Calculated properties

[transition-state theory on rev-vdW-DF2//r²SCAN+rVV10] Si3N4 (amorphous, 4.3 F and 4.3 NH per nm² of surface), reaction N-H* + SiMe3(NMe2) → N-SiMe3* + HNMe2 (SiMe3(NMe2) = (dimethylamino)trimethylsilane), 1.16 nm² cell, gas at 10 Pa (remark: this method missed its lab check on sticking probabilities; its edge-sharing tetrahedra may be unusually reactive; one patch of a glass that a learned potential made; the slab has a lower form): Arrhenius activation energy referenced to the adsorbed state at 250 °C = 1.14 eV, log10 of the first-order rate constant for reaction of the adsorbed species, in s⁻¹, at 250 °C = 0.7, log10(k_−1/s⁻¹) for the reverse step at 250 °C = -1.9, log10 of the reactive sticking probability at 250 °C = -11.7
[transition-state theory on optB88-vdW//r²SCAN+rVV10] amorphous SiO2 with 4.1 OH per nm², reaction O-H* + HfCp(NMe2)3 → O-Hf(C5H5)(NMe2)2* + HNMe2 (HfCp(NMe2)3 = (cyclopentadienyl)tris(dimethylamido)hafnium) at a full inhibitor layer of butyl(dimethylamino)dimethylsilane (bound by SiMe2(nBu)(NMe2) + H* → SiC6H15* + C2H7N; 2.1 per nm²), less one molecule per cell,, 1.45 nm² cell, gas at 10 Pa (remark: not checked against measurements; an unconfirmed saddle; one patch of a glass that a learned potential made; the slab has a lower form; with estimated vibrations): Arrhenius activation energy referenced to the adsorbed state at 250 °C = 0.08 eV, log10 of the first-order rate constant for reaction of the adsorbed species, in s⁻¹, at 250 °C = 11.0, log10(k_−1/s⁻¹) for the reverse step at 250 °C = 5.5, log10 of the reactive sticking probability at 250 °C = 0.0
[transition-state theory on rev-vdW-DF2//r²SCAN+rVV10] amorphous Al2O3 with 7.2 OH per nm², reaction [C6H4N3]* + Mo(CO)6 → [C6H4N3]Mo(CO)5* + CO at a full inhibitor layer of benzotriazole (bound by benzotriazole + OH* → C6H4N3* + H2O; 3.6 per nm²), less one molecule per cell,, 1.11 nm² cell, gas at 10 Pa (remark: not checked against measurements; an unconfirmed saddle; one patch of a glass that a learned potential made; the slab has a lower form; with estimated vibrations): Arrhenius activation energy referenced to the adsorbed state at 250 °C = 1.39 eV, log10 of the first-order rate constant for reaction of the adsorbed species, in s⁻¹, at 250 °C = -1.0, log10(k_−1/s⁻¹) for the reverse step at 250 °C = 4.4, log10 of the reactive sticking probability at 250 °C = -13.5
[transition-state theory on rev-vdW-DF2//r²SCAN+rVV10] clean Ru(0001) surface, reaction MeSH → SMe* + H* (by S-H scission; MeSH = methanethiol), 1.01 nm² cell, gas at 10 Pa (remark: this method missed its lab check on sticking probabilities): Arrhenius activation energy referenced to the adsorbed state at 250 °C = 0.14 eV, log10 of the first-order rate constant for reaction of the adsorbed species, in s⁻¹, at 250 °C = 11.2, log10(k_−1/s⁻¹) for the reverse step at 250 °C = -2.2, log10 of the reactive sticking probability at 250 °C = 0.0
[transition-state theory on optB88-vdW//r²SCAN+rVV10] bare W(110), reaction MoCp2H2 → C10H11Mo* + H* (by C-H scission; MoCp2H2 = bis(cyclopentadienyl)dihydridomolybdenum) at a full inhibitor layer of acetylacetone (enol) (bound by Hacac → C5H7O2* + ½ H2; 2.7 per nm²), 1.48 nm² cell, gas at 10 Pa (remark: not checked against measurements; the inhibitors move aside, over an unknown barrier; with estimated vibrations): Arrhenius activation energy referenced to the adsorbed state at 250 °C = 2.66 eV, log10 of the first-order rate constant for reaction of the adsorbed species, in s⁻¹, at 250 °C = -13.6, log10(k_−1/s⁻¹) for the reverse step at 250 °C = 6.5, log10 of the reactive sticking probability at 250 °C = -25.2
[transition-state theory on r²SCAN+rVV10] monoclinic ZrO2(-111), hydroxylated (4.5 bridging OH per nm²), reaction O-H* + Ru(tmm)(CO)3 → O-Ru(CO)3(tmm·H)* (Ru(tmm)(CO)3 = tricarbonyl(trimethylenemethane)ruthenium) at a full inhibitor layer of trimethoxy(propyl)silane (bound by Si(nPr)(OMe)3 + H* → SiC5H13O2* + CH4O; 2.3 per nm²), less one molecule per cell,, 1.33 nm² cell, gas at 10 Pa (remark: not checked against measurements; from a constrained structure, not a true saddle; the true top may be higher; with estimated vibrations): Arrhenius activation energy referenced to the adsorbed state at 250 °C = 1.23 eV, log10(ν / s⁻¹) of the reaction out of the adsorbed state at 250 °C = 12.5, log10 of the first-order rate constant for reaction of the adsorbed species, in s⁻¹, at 250 °C = 0.6, log10(k_−1/s⁻¹) for the reverse step at 250 °C = 8.7, log10 of the forward turnover frequency in s⁻¹ at 250 °C, neglecting the reverse reaction = -1.8
[transition-state theory on r²SCAN+rVV10] a-HfO2 (6.7 OH/nm²), reaction [C4H10O3Si]H* + HfCp(NMe2)3 → [C4H10O3Si]Hf(C5H5)(NMe2)2* + HNMe2 (HfCp(NMe2)3 = (cyclopentadienyl)tris(dimethylamido)hafnium) at a full inhibitor layer of butyltrihydroxysilane (bound by Si(nBu)(OH)3 + OH* → SiC4H11O3* + H2O; 4.2 per nm²), less one molecule per cell,, 1.19 nm² cell, gas at 10 Pa (remark: not checked against measurements; an unconfirmed saddle; one patch of a glass that a learned potential made; the reference layer relaxed to a lower form; with estimated vibrations): Arrhenius activation energy referenced to the adsorbed state at 250 °C = 0.14 eV, log10(ν / s⁻¹) of the reaction out of the adsorbed state at 250 °C = 11.0, log10 of the first-order rate constant for reaction of the adsorbed species, in s⁻¹, at 250 °C = 9.6, log10(k_−1/s⁻¹) for the reverse step at 250 °C = 8.4, log10 of the reactive sticking probability at 250 °C = -1.6
[transition-state theory on r²SCAN+rVV10] bare TiN(100), reaction Ru(tmm)(CO)3 → Ru(tmm)(CO)2* + CO* (Ru(tmm)(CO)3 = tricarbonyl(trimethylenemethane)ruthenium) at a full inhibitor layer of 1-hexyne (bound by BuCCH → C6H9* + ½ H2; 5.6 per nm²), 1.78 nm² cell, gas at 10 Pa (remark: not checked against measurements; a higher saddle may lie on the way; a spectator ligand has slipped on or left its metal; an unconfirmed saddle; its electronic state is in doubt; the inhibitors move aside, over an unknown barrier; with estimated vibrations): Arrhenius activation energy referenced to the adsorbed state at 250 °C = 2.47 eV, log10(ν / s⁻¹) of the reaction out of the adsorbed state at 250 °C = 11.3, log10 of the first-order rate constant for reaction of the adsorbed species, in s⁻¹, at 250 °C = -12.5, log10 of the forward turnover frequency in s⁻¹ at 250 °C, neglecting the reverse reaction = -23.2
[transition-state theory on rev-vdW-DF2//r²SCAN+rVV10] clean Cu(111) surface, reaction [C5H7O2]* + HfCpCl3 → Cl* + [C5H7O2]Hf(C5H5)Cl2* (HfCpCl3 = trichloro(cyclopentadienyl)hafnium) at a full inhibitor layer of acetylacetone (enol) (bound by Hacac → C5H7O2* + ½ H2; 2.7 per nm²), 1.48 nm² cell, gas at 10 Pa (remark: not checked against measurements; from a constrained structure, not a true saddle; the top may be a constrained point on the way into the layer; with estimated vibrations): Arrhenius activation energy referenced to the adsorbed state at 250 °C = 0.79 eV, log10 of the first-order rate constant for reaction of the adsorbed species, in s⁻¹, at 250 °C = 4.8, log10 of the reactive sticking probability at 250 °C = -8.5
[transition-state theory on optB88-vdW//r²SCAN+rVV10] amorphous WO3 with 4.1 OH/nm² (model of the native oxide on W), reaction C4H9S* + H2O → BuSH + OH* at a full inhibitor layer of butanethiol (bound by BuSH + OH* → C4H9S* + H2O; 4.1 per nm²), 1.46 nm² cell, gas at 10 Pa (remark: r2SCAN+rVV10 missed its lab check on layers' densities and losses; an approximate top, which may be no true saddle; one patch of a glass that a learned potential made; with estimated vibrations): Arrhenius activation energy referenced to the adsorbed state at 250 °C = 1.51 eV, log10 of the first-order rate constant for reaction of the adsorbed species, in s⁻¹, at 250 °C = -1.0, log10(k_−1/s⁻¹) for the reverse step at 250 °C = -2.5, log10 of the reactive sticking probability at 250 °C = -11.5